[HISS] NpSO5, two-dimensional structure, strained +1.2% along both in-plane axes: calculated E_g = 4.18 eV
[optB86b-vdW] rock-salt zirconium(III) nitride (Fm-3m, No. 225): calculated E_g = 0.00 eV [lab value: band gap 0 eV (NaCl type, a metal, no gap)]